Simulation summary

Task: estimate the r2SCAN ΔSCF result for an In atom (neighbours O at 2.07, 2.14, 2.15, 2.15 and 2.19 Å; nearest metal Zn at 3.02 Å; 2.54 Å from the defect) at an O vacancy (charge +2; the missing O was bonded to 2 In and 1 Zn; nearest metals Zn at 2.1 Å, In at 2.5 Å, In at 2.5 Å, Zn at 2.6 Å and In at 3.4 Å) in amorphous In-Zn oxide (In:Zn = 5:1) (remark: not checked against measurements; a learned potential made the glass; without the cell's charged background, about 0.2 eV higher per unit of positive charge).
Answer: In 3d BE shift vs. mean In BE of the defect-free film -0.04 eV

Q: What does r2SCAN ΔSCF give for an In atom (with a share of the trapped electrons; neighbours O at 2.12, 2.15, 2.18 and 2.20 Å; nearest metal In at 2.77 Å; 4.55 Å from the defect) at interstitial H (charge -1; as a hydroxyl; nearest metals In at 2.5 Å, Zn at 2.5 Å, In at 2.6 Å, In at 2.7 Å and In at 3.0 Å) in amorphous In-Zn oxide (In:Zn = 2:1) (remark: not checked against measurements; a learned potential made the glass; it may ionize in a larger cell; metals trap two of the electrons, and in HSE06 such forms are almost never as stable as charge +1; without the cell's charged background, about 0.2 eV higher per unit of positive charge)?
A: The In 3d BE shift vs. mean In BE of the defect-free film is -0.50 eV.